| Compound | Space group | System | Method | Remark | Result | experiment |
|---|---|---|---|---|---|---|
| monoclinic AsKSe$_2$ | Cc | - | r²SCAN | - | bulk modulus 12 GPa | - |
| monoclinic NbRh | P2/m | (1 0 0) surface | r²SCAN | - | work function 4.47 eV | - |
| cubic calcium copper ruthenate (CaCu$_3$Ru$_4$O$_{12}$) | Im-3 | - | PBEsol | - | bulk modulus 247 GPa | - |
| orthorhombic Hf$_3$Sn | Cmcm | (0 4 1) surface | r²SCAN+rVV10 | - | work function 4.20 eV | - |
| distorted 1T-niobium(IV) telluride | - | (2 0 -1) surface | r²SCAN+rVV10 | - | work function 5.04 eV | - |
| hexagonal AlN$_2$Zr$_4$ | P6$_3$/mmc | - | r²SCAN | - | density 6.08 g/cm³; energy above competing phases 80 meV/atom; cohesive energy 6.39 eV/atom; states at Fermi level 0.56 per eV per atom | - |
| orthorhombic Gd$_2$Sn$_3$Tl$_3$ | Pmmm | (1 0 0) surface | r²SCAN | - | surface energy 0.64 J/m² | - |
| Mg17CdZn18Se18S18 | P3m1 | - | r²SCANh | - | calculated band gap 3.15 eV | - |
| rhombohedral CdCu$_2$S$_8$Sn$_3$ | R-3m | - | r²SCAN+rVV10 | - | magnetic moment 0.00 μB per atom | - |
| orthorhombic ClO$_3$SeTb | Pnma | (0 1 0) surface | band alignment (HSE06, as a correction to r²SCAN) | about 0.4 eV less on a face of like energy; 4f levels left out | barrier for electrons from cubic SiC by HSE06 2.13 eV | - |
| Sr2MgWO6 | I4/m | - | an optimally tuned hybrid with spin-orbit coupling | - | calculated band gap 5.19 eV | optical gap 3.6 eV (onset of absorption, approximate) |
| ThNi5Si3 | Cmcm | (112) surface, no spin | r²SCAN | - | surface energy 2.05 J/m² | - |